crystal & symmetry & case & functional & remark & result \\
\hline
monoclinic ordered Mg$_{0.5}$Zn$_{0.5}$O & Cm, no. 8 & - & DFT (PBEsol) & - & ε$_{∞}$ (isotropic average) 3.842; static refractive index n(0) averaged over directions 1.960 \\
monoclinic ordered Sn$_{0.25}$Si$_{0.75}$O$_{2}$ & P2/m, no. 10 & - & r2SCANh & - & computed lowest direct band-gap energy E$_{dir}$ 4.885 eV \\
Hf3PtSe8 & P-3m1 & +1.6% biaxial strain in the (0001) plane & HSE06+D3(BJ) & - & computed band gap 0.37 eV \\
tetragonal ordered Sn$_{0.875}$Ge$_{0.125}$ & I$\bar{4}$2m, no. 121 & - & DFT (PBEsol) & - & density of states N(E) averaged over approximately E$_{F}$ ± 0.2 eV 0.515 states/eV per atom \\
rhombohedral scandium aluminum germanide (Sc$_{2}$Al$_{3}$Ge) & R$\bar{3}$m, no. 166 & - & r2SCAN meta-GGA & doubtful & ω$_{p}$ (basal plane) 3.182 eV \\
In3AlBi4 & P-43m & - & r2SCAN meta-GGA & - & volume 36.9 Å^3/atom \\
cubic francium potassium yttrium iodide (Fr$_{2}$KYI$_{6}$) & Fm$\bar{3}$m, no. 225 & - & LDA+SOC & - & elastic tensor component C$_{44}$ 0.63 GPa; Poisson's ratio ν$_{H}$ in the Hill approximation 0.380 \\
tetragonal Sr$_{2}$BaGa intermetallic & P4mm, no. 99 & - & HSE06 hybrid DFT & - & computed band gap 0.00 eV \\
hexagonal zinc oxide (ZnO) & P6$_{3}$mc, no. 186 & -1% biaxial strain parallel to (11$\bar{2}$0) & HSE06 hybrid DFT & - & strain component in the direction normal to (11$\bar{2}$0) 1.090 % \\
tetragonal Ru$_{3}$HgSiGe & I4/mmm, no. 139 & - & r2SCAN meta-GGA & - & density of states N(E) averaged over approximately E$_{F}$ ± 0.4 eV 0.607 states/eV per atom; shear modulus (VRH average) 76.09 GPa; Hill-averaged Young's modulus 203.1 GPa; elastic tensor component C$_{11}$ 327.9 GPa; elastic tensor component C$_{12}$ 180.4 GPa; elastic tensor component C$_{13}$ 139.4 GPa \\
rhombohedral AsSeBr & R3m, no. 160 & - & DFT-LDA & - & E$_{form}$ -0.43 eV atom⁻¹ \\
TlHgRhI6 & P312 & - & r2SCAN-L & - & computed band gap 1.00 eV \\
CdZn5SSe5 & Cm & - & PET-OMAD-S (machine-learned potential) & - & E$_{form}$ -0.66 eV atom⁻¹ \\
orthorhombic titanium tungsten niobium carbide (TiW$_{2}$NbC$_{4}$) & Pmm2, no. 25 & - & HSE06 hybrid DFT & - & density of states N(E) averaged over approximately E$_{F}$ ± 0.2 eV 0.309 states/eV per atom \\
tetragonal Nb$_{2}$ReZn intermetallic & P4/mmm, no. 123 & - & BLYP & - & density of states N(E) averaged over approximately E$_{F}$ ± 0.2 eV 0.767 states/eV per atom; avg. Fermi velocity v$_{F}$ 3.336 10⁵ m/s; shear modulus (VRH average) 45.08 GPa; Hill-averaged Young's modulus 123.6 GPa; elastic tensor component C$_{11}$ 240.7 GPa; elastic tensor component C$_{12}$ 140.0 GPa \\
monoclinic zinc zirconium titanium nitride (Zn$_{3}$Zr$_{2}$TiN$_{6}$) & C2/m, no. 12 & - & r2SCAN meta-GGA & - & m$_{h}$* (harmonic average over directions) 0.540 m₀ \\